anatase HfO2 [I41/amd], (001) surface, 10.6 Å film; DFT-PBE; mean nearest-neighbour distance 2.068 Å; z_max − z_min of the slab's atomic positions 8.957 Å; min. internuclear distance 2.061 Å
B2 IrAl [Pm-3m], (110) surface, 14.8 Å film; DFT-PBEsol; mean nearest-neighbour distance 2.539 Å; z_max − z_min of the slab's atomic positions 12.97 Å; min. internuclear distance 2.478 Å
Ti2Al2CN [Imm2], (010) surface, 4.2 Å film; DFT-PBEsol; mean nearest-neighbour distance 2.047 Å; z_max − z_min of the slab's atomic positions 2.387 Å; min. internuclear distance 2.012 Å
arsenic, (11-20)-oriented slab, about 10 Å thick, with Sb for the outermost As; DFT-PBE; mean nearest-neighbour distance 2.593 Å; thickness between the outermost atoms 8.682 Å; first-neighbor distance from a substitutional site to the film's host atoms 2.734 Å
In4GaAs2Bi3 (100) surface [I-4m2], 4.6 Å film; DFT-PBE; mean nearest-neighbour distance 2.736 Å; z_max − z_min of the slab's atomic positions 3.659 Å; min. internuclear distance 2.437 Å
W3GeSi5 (010) surface [Imm2], 19.5 Å film; DFT-PBE; mean nearest-neighbour distance 2.596 Å; z_max − z_min of the slab's atomic positions 17.96 Å; min. internuclear distance 2.529 Å
VMnAlB2 (010) surface [Amm2], 5.8 Å film; DFT-PBEsol (remark: doubtful); mean nearest-neighbour distance 1.995 Å; z_max − z_min of the slab's atomic positions 4.508 Å; min. internuclear distance 1.711 Å
In3TeSeS [Cm], two-dimensional structure, 2 layers; PBE+D3(BJ); mean nearest-neighbour distance 2.636 Å; thickness between the outermost atoms 14.37 Å; mean layer spacing 8.505 Å
Tl2CdSnTe4 [I-42m], (100) surface, 4.3 Å film; DFT-PBE; mean nearest-neighbour distance 3.021 Å; z_max − z_min of the slab's atomic positions 2.980 Å; min. internuclear distance 2.809 Å
ScTaO4 [P-1], (010) surface, 5.1 Å film; DFT-r2SCAN; mean nearest-neighbour distance 1.938 Å; z_max − z_min of the slab's atomic positions 4.016 Å; min. internuclear distance 1.903 Å
CsCl-type iron rhodium (110) surface, 10.5 Å film; DFT-PBEsol; mean nearest-neighbour distance 2.541 Å; z_max − z_min of the slab's atomic positions 8.511 Å; min. internuclear distance 2.486 Å
ordered Hf0.5Zr0.5O2 (100) surface [I-4m2], 4.0 Å film; DFT-PBEsol; mean nearest-neighbour distance 1.994 Å; z_max − z_min of the slab's atomic positions 3.824 Å; min. internuclear distance 1.935 Å
Cd2ZnSe3 (100) surface [I-4m2], 6.4 Å film; DFT-PBE; mean nearest-neighbour distance 2.547 Å; z_max − z_min of the slab's atomic positions 4.680 Å; min. internuclear distance 2.446 Å
orthorhombic-II zirconia (001) surface, 6.5 Å film; DFT-PBEsol; mean nearest-neighbour distance 2.067 Å; z_max − z_min of the slab's atomic positions 5.796 Å; min. internuclear distance 2.016 Å
indium monosulfide [P-6m2], two-dimensional structure, 4 layers; PBE+D3(BJ); mean nearest-neighbour distance 2.529 Å; thickness between the outermost atoms 29.26 Å; mean layer spacing 8.027 Å
ordered Cd0.75Zn0.25Cl2 [C2/m], two-dimensional structure, 1 layer; PBE+D3(BJ); mean nearest-neighbour distance 2.576 Å; thickness between the outermost atoms 3.057 Å; a-axis lattice constant 3.773 Å; b-axis lattice constant 13.11 Å
GeSi2N4 (100) surface [P21/m], 13.5 Å film; DFT-PBE; mean nearest-neighbour distance 1.748 Å; z_max − z_min of the slab's atomic positions 13.06 Å; min. internuclear distance 1.653 Å
In3Se2S [Cm], two-dimensional structure, 1 layer; PBE+D3(BJ); mean nearest-neighbour distance 2.600 Å; thickness between the outermost atoms 5.485 Å; a-axis lattice constant 3.976 Å; b-axis lattice constant 20.63 Å
molybdenum, (111)-oriented slab, about 10 Å thick, with Ag for the outermost Mo; DFT-PBEsol; mean nearest-neighbour distance 2.626 Å; thickness between the outermost atoms 9.284 Å; first-neighbor distance from a substitutional site to the film's host atoms 2.800 Å
alpha-iron (111) surface, 9.8 Å film; DFT-PBE; mean nearest-neighbour distance 2.406 Å; z_max − z_min of the slab's atomic positions 8.866 Å; min. internuclear distance 2.380 Å
hexagonal tungsten disilicide (0001) surface, 11.1 Å film; DFT-PBE; mean nearest-neighbour distance 2.506 Å; z_max − z_min of the slab's atomic positions 8.996 Å; min. internuclear distance 2.441 Å
InGaS3 (11-20) surface [R3c], 12.7 Å film; DFT-PBEsol; mean nearest-neighbour distance 2.310 Å; z_max − z_min of the slab's atomic positions 13.11 Å; min. internuclear distance 2.233 Å
w-boron nitride (11-20) surface [P63mc], 5.1 Å film; DFT-PBEsol; mean nearest-neighbour distance 1.463 Å; z_max − z_min of the slab's atomic positions 3.717 Å; min. internuclear distance 1.416 Å
Rb2LiFeF6 (11-20) surface [P-3m1], 12.1 Å film; DFT-PBE; mean nearest-neighbour distance 2.114 Å; z_max − z_min of the slab's atomic positions 11.56 Å; min. internuclear distance 1.839 Å
Cs2ZrPAs (100) surface [Immm], 10.4 Å film; DFT-PBE; mean nearest-neighbour distance 2.920 Å; z_max − z_min of the slab's atomic positions 9.117 Å; min. internuclear distance 2.398 Å
RhCo2, (001)-oriented slab, about 12 Å thick ({110} on the underlying cubic axes), with Pt for the outermost Co; DFT-PBEsol; mean nearest-neighbour distance 2.520 Å; thickness between the outermost atoms 10.51 Å; first-neighbor distance from a substitutional site to the film's host atoms 2.632 Å
Na2S, (111) film, about 11 Å thick, with K for the outermost Na; DFT-PBEsol; mean nearest-neighbour distance 2.853 Å; thickness between the outermost atoms 10.21 Å; first-neighbor distance from a substitutional site to the film's host atoms 2.972 Å
CdZnPF [P-6m2], (11-20) surface, 8.1 Å film; DFT (LDA); mean nearest-neighbour distance 2.275 Å; z_max − z_min of the slab's atomic positions 6.714 Å; min. internuclear distance 2.220 Å
bismuth disulfide (001) surface [C2/m], 22.0 Å film; DFT-r2SCAN; mean nearest-neighbour distance 2.409 Å; z_max − z_min of the slab's atomic positions 21.91 Å; min. internuclear distance 2.056 Å
chalcopyrite copper aluminum diselenide (110) surface, 3.9 Å film; DFT-PBEsol; mean nearest-neighbour distance 2.342 Å; z_max − z_min of the slab's atomic positions 2.840 Å; min. internuclear distance 2.317 Å
GeSn2N4 [P21/m], (010) surface, 5.0 Å film; DFT-PBEsol; mean nearest-neighbour distance 1.901 Å; z_max − z_min of the slab's atomic positions 4.309 Å; min. internuclear distance 1.728 Å
NaTl-type LiCd (111) surface, 11.5 Å film; DFT-PBEsol; mean nearest-neighbour distance 2.791 Å; z_max − z_min of the slab's atomic positions 10.18 Å; min. internuclear distance 2.771 Å